Calculated properties

When a Hf atom (in Cl2Hf; bonded to 2 Cl, and to 2 O of the surface) of the adsorbed product of the step O-H* + O-HfCl3* → (O)2HfCl2* + HCl (earlier: HfCl4 binds at O-H and loses Cl as HCl) on OH/H-terminated Si(100)-(2×1) (one of each per dimer, all OH on the same side of the dimer row) (coverage 0.85 per nm²) is calculated with r2SCAN on r2SCAN+rVV10 geometries (remark: the product may have lower forms), the ground-state Bader charge of Hf is 2.44 e.

We ran r²SCAN on an O atom (bonded to 1 In, 1 Ga and 1 Zn; 2.88 Å from the defect) at interstitial H (charge -1; as H on metal; nearest metals Zn at 1.6 Å, In at 2.5 Å, Zn at 2.7 Å, Zn at 3.0 Å and In at 3.1 Å) in low-density amorphous InGaZnO4 (4.75 g/cm³) (remark: not checked against measurements; a learned potential made the glass; usually not the lowest form at this charge; includes a lasting rearrangement of the glass; without the cell's charged background, about 0.2 eV higher per unit of positive charge; with the core hole its sign may differ) and found that its initial-state O 1s core-level shift (CLS) from the mean O binding energy in the defect-free film is -0.05 eV and its initial-state chemical shift of the O 1s XPS binding energy from the same atom's defect-free value is -0.09 eV.